At the DFT-r2SCAN level, the (221) surface of Mn2FeGe3 (space group Cmmm) shows a surface energy of 1.41 J/m2. According to r2SCAN+U, Fe2TiO5(011) surface (space group No. 63) has an anion-site hydrogen adsorption energy ΔE_ads of -0.91 eV. According to DFT-r2SCAN, interstitial Be in Zr2V2C3 (space group C2/m) has a single-atom beryllium binding energy in the host of -1.33 eV, a change in cell volume induced by one extra beryllium atom of 7.0 Å³ and a total magnetic moment of the cell with one extra Be atom relative to the pristine cell of 0.00 μB. According to r2SCAN+rVV10, HgInSbTe (space group No. 160) has a density ρ of 6.74 g/cm^3, a formation energy with respect to competing phases of 26 meV per atom and an atomization energy per atom of 2.37 eV per atom. According to r2SCAN+rVV10, Ba3Bi5 (space group No. 63) has a volume per atom of 37.5 Å3/atom. At the DFT-r2SCAN level, Mn2Ru3Al4(10-12) surface (space group No. 164) shows a surface energy of 1.97 J/m2. At the DFT-HSE06 level, Sr3TeO6 (space group No. 14) shows a calculated lowest direct bandgap of 5.33 eV. At the r2SCAN+rVV10 level, Hf2MoO6 (space group No. 14) shows a calculated band-gap energy of 0.00 eV. According to DFT-r2SCAN, ScAl2CON(0001) surface (space group No. 166) (remark: may be polar) has a surface energy of 2.35 J/m2. At the DFT-r2SCAN level, Na3Ca3AlP4 (space group No. 186) shows a calculated lowest direct bandgap of 1.55 eV. According to HSE06 (on a learned potential's structures, which DFT didn't relax again where its forces were small, with any size correction from that potential's own relaxations, and in HSE06's lattice), CrTiSbO6 (space group No. 102) (ion: Li, by: interstitial, directions: 1) has a HSE06 migration barrier of interstitial Li along the lowest-energy path of 0.697 eV. At the r2SCAN+U+rVV10 level, Hf2WO6(021) surface (space group No. 12) shows a surface energy of 1.38 J/m2. At the DFT-HSE06 level, Ga27Sb26N (space group P1) shows a volume per atom of 28.0 Å3/atom. At the r2SCANh level, LiSr3Zr4(AsO4)8 (space group No. 1) (remark: the magnetic order is undecided) shows a net magnetic moment μ of 0.02 μ_B/atom. At the GW (G0W0 from r2SCAN) level, ZnTiF6 (space group No. 148) (start: r²SCAN) shows a calculated band-gap energy of 8.43 eV. According to r2SCAN+rVV10, KTb2CuS4 (space group No. 63) (remark: 4f levels left out) has a calculated band-gap energy of 1.10 eV. According to DFT-r2SCAN, Bi8NiSi7O28 (space group No. 1) has a volume per atom of 13.6 Å3/atom. According to DFT-r2SCAN, CuAsSe(201) surface (space group No. 62) has a WF of 4.66 eV. According to RPBE, the (101) surface of Sb5Se (space group Imm2) has a RPBE adsorption energy of H of 0.57 eV, a RPBE adsorption energy of OH of 0.70 eV and a RPBE adsorption energy of H relative to that of OH of -0.12 eV. According to a search for surface states (r2SCAN), CuCd2GaTe4 (space group No. 82) has a calculated part of the energy gap E_g taken up by surface states of 0.00 eV, a calculated in-gap extent of occupied surface states above the bulk VBM of 0.00 eV and a calculated extent of unoccupied surface states into the band gap of 0.00 eV. At the DFT-r2SCAN level, V4Al5 (space group No. 12) shows a compression modulus of 118 GPa. At the DFT-r2SCAN level, Pd5Pt3 (space group No. 166) (remark: the magnetic order is undecided) shows a maximum on-site magnetic moment of 0.30 μB, a net magnetization of 0.20 T, a magnitude of the spin polarization at the Fermi level of 22 % and a FM stabilisation energy against the most favourable competing order of 0.0 meV per magnetic atom. According to DFT-r2SCAN, CaCu5-type SrCu5 has a ΔE_f of -0.05 eV per atom. According to HSE06, as a correction to r2SCAN+rVV10, NaGaGeS4(110) surface (space group No. 82) (atoms: as cut) (remark: from the mean of two faces 0.7 eV apart) has a HSE06-calculated ionization energy (IE) of 6.92 eV and a depth of the HSE06 conduction band minimum below the vacuum level of 2.98 eV.